With DFT-PBEsol, we obtain for tungsten at the Σ5 [001](210) symmetrical tilt grain boundary in fcc rhodium (1.24 solute atoms per nm²) (remark: the same calculation in r2SCAN missed its lab check) a segregation energy at the most stable site, relative to the most stable site in bulk Rh (negative = bound) of -0.08 eV.